Computed values

With r2SCAN+rVV10, we obtain for PbBr2 in R-3m a conduction-band effective mass of 0.51 mₑ.
With DFT-r2SCAN, we obtain for kesterite-type CZGSe a conduction-band effective mass of 0.09 mₑ.
Calculations on Cr4TaN5 in P-6m2 with DFT-r2SCAN yield a conduction-band effective mass of 1.39 mₑ.
Calculations on Pb2LuSbO6 in R3 with DFT-r2SCAN yield a conduction-band effective mass of 0.44 mₑ.
With r2SCAN+rVV10, we obtain for RhI2Cl in Cmc21 a conduction-band effective mass of 1.74 mₑ.
Calculations on TlGa3O6 in Cm with DFT-r2SCAN yield a conduction-band effective mass of 0.22 mₑ.
Calculations on Li2PbGeS4 in I-42m with r2SCAN+rVV10 yield a conduction-band effective mass of 0.45 mₑ.
Calculations on zincblende cadmium telluride in F-43m with DFT-r2SCAN yield a conduction-band effective mass of 0.10 mₑ. Measurements on it find an electron mass of 0.11 m_e (298 K).
Calculations on NaCuZrS3 in Cmcm with DFT-r2SCAN yield a conduction-band effective mass of 0.82 mₑ.
Calculations on TlInS2 (thallium indium disulfide) in I4/mcm with DFT-r2SCAN yield a conduction-band effective mass of 0.42 mₑ.
Calculations on LiSbS2 in Fdd2 with r2SCAN+rVV10 yield a conduction-band effective mass of 0.34 mₑ.
Calculations on BaTe in Pm-3m with r2SCAN+rVV10 yield a conduction-band effective mass of 0.35 mₑ.
With DFT-r2SCAN, we obtain for beta-gallium(II) sulfide a conduction-band effective mass of 0.64 mₑ.
Calculations on SnSiO4 in Cmmm with DFT-r2SCAN yield a conduction-band effective mass of 0.31 mₑ.
With r2SCAN+rVV10, we obtain for InTeI in Pmn21 a conduction-band effective mass of 0.27 mₑ.
With r2SCAN+rVV10, we obtain for TlIn3I4 in Pmm2 a conduction-band effective mass of 0.26 mₑ.
With r2SCAN+rVV10, we obtain for ZrSe3 (zirconium triselenide) in P21/m a conduction-band effective mass of 0.40 mₑ.
Calculations on NaCaIBr2 in C2/m with r2SCAN+rVV10 yield a conduction-band effective mass of 0.80 mₑ.
With DFT-r2SCAN, we obtain for PbGe3S4 in Pm a conduction-band effective mass of 0.26 mₑ.
Calculations on lanarkite-type dilead molybdate with DFT-PBEsol yield a conduction-band effective mass of 1.08 mₑ.
Calculations on Li3CuCl4 in I4/mmm with r2SCAN+rVV10 yield a conduction-band effective mass of 0.55 mₑ.
With DFT-r2SCAN, we obtain for LiAl2SbO6 in R3 a conduction-band effective mass of 0.50 mₑ.
With r2SCAN+D4, we obtain for AgNO3·H2O in P1 a conduction-band effective mass of 1.08 mₑ.
Calculations on proustite silver thioarsenite with DFT-r2SCAN yield a conduction-band effective mass of 0.52 mₑ.
With DFT-r2SCAN, we obtain for Tl2CaO2 in R-3m a conduction-band effective mass of 0.68 mₑ.
Calculations on ordered BiI0.75Br0.25 in Cm with r2SCAN+rVV10 yield a conduction-band effective mass of 0.23 mₑ.
With DFT-r2SCAN, we obtain for cubic double perovskite Ba2ScTaO6 a conduction-band effective mass of 0.66 mₑ.
With DFT-r2SCAN, we obtain for SrAgAsO4 in Cmcm a conduction-band effective mass of 0.39 mₑ.
Calculations on KFeS2 in C2/c with DFT-r2SCAN yield a conduction-band effective mass of 5.11 mₑ.
Calculations on WMo2Se2S4 in P3m1 with r2SCAN+D4 yield a conduction-band effective mass of 0.65 mₑ.
Calculations on CaB3C4N in Pmm2 with DFT-r2SCAN yield a conduction-band effective mass of 0.44 mₑ.
With DFT-r2SCAN, we obtain for Ga2AlN3 in Cmc21 a conduction-band effective mass of 0.25 mₑ.